Calculated properties

Q: What does r2SCAN+rVV10 give for monoclinic (P21/c) ZrO2 with Gd on 6.25% of the cation sites and compensating vacancies on 1.56% of the O sites (clamped to the polar phase's (001) plane at +3% biaxial strain, in its own lowest orientation, one quasi-random Zr30Gd2O63 cell)?
A: The effective coordination number of Gd is 6.8, the mean bond length of Gd is 2.307 Å, the effective coordination number of Zr is 6.5, the mean bond length of Zr is 2.143 Å, the effective coordination number of O is 3.4 and the mean bond length of O is 2.152 Å.

Q: What does r2SCAN+rVV10 give for TiO2 in the rutile structure with Gd on 2 of the Ti sites and 1 O site left vacant in 16 formula units (most stable configuration found, fully relaxed cell, P1 symmetry) (remark: not checked against measurements; the rutile cell is partly reconstructed; the rutile cell can't hold a distortion that may lower it)?
A: The effective coordination number of Gd is 6.1, the largest displacement of Gd from its ideal site is 0.38 Å and the largest displacement of O from its ideal site is 0.46 Å.

Q: What does r2SCAN+rVV10 give for monoclinic (P21/c) ZrO2 with Gd on 3.12% of the cation sites and Nb on 3.12% of the cation sites (stress-free, one quasi-random Zr30GdNbO64 cell)?
A: The effective coordination number of Gd is 6.8, the mean bond length of Gd is 2.282 Å, the effective coordination number of Zr is 6.7, the mean bond length of Zr is 2.143 Å, the effective coordination number of Nb is 6.4 and the mean bond length of Nb is 2.044 Å.

Q: What does r2SCAN+rVV10 give for P42/nmc-phase HfO2 with 3.12% Gd and 3.12% Sc cation substitution, compensated by vacancies on 1.56% of the O sites (zero stress, one Hf30GdScO63 special quasirandom structure (SQS)) (remark: the tetragonal cell is distorted, and is tetragonal only on average)?
A: The effective coordination number of Gd is 7.6, the mean bond length of Gd is 2.347 Å, the effective coordination number of Hf is 6.6, the mean bond length of Hf is 2.134 Å, the effective coordination number of Sc is 5.6 and the mean bond length of Sc is 2.116 Å.

Q: What does r2SCAN+rVV10 give for monoclinic (P21/c) Hf0.5Zr0.5O2 with Gd on 6.25% of the cation sites, Ga on 6.25% of the cation sites and compensating vacancies on 3.12% of the O sites (stress-free, one quasi-random Hf14Zr14Gd2Ga2O62 cell)?
A: The effective coordination number of Gd is 6.7, the mean bond length of Gd is 2.308 Å, the effective coordination number of Hf is 6.5, the mean bond length of Hf is 2.115 Å, the effective coordination number of Zr is 6.6 and the mean bond length of Zr is 2.139 Å.

Q: What does r2SCAN+rVV10 give for m-Hf0.5Zr0.5O2 (space group P21/c) with substitutional Y at 6.25% and Gd at 6.25% of cation sites plus charge-compensating vacancies at 3.12% of O sites (zero stress, one Hf14Zr14Y2Gd2O62 special quasirandom structure (SQS))?
A: The effective coordination number of Gd is 6.6, the mean bond length of Gd is 2.310 Å, the effective coordination number of O is 3.4 and the mean bond length of O is 2.141 Å.

Task: estimate the r2SCAN+rVV10 result for ZrO2:Gd,Ta (3.12 and 3.12 cat%, respectively) in the monoclinic P21/c phase (zero stress, one Zr30GdTaO64 special quasirandom structure (SQS)).
Answer: effective coordination number of Gd 6.8, mean bond length of Gd 2.281 Å, effective coordination number of Zr 6.7, mean bond length of Zr 2.143 Å, effective coordination number of Ta 6.6 and mean bond length of Ta 2.047 Å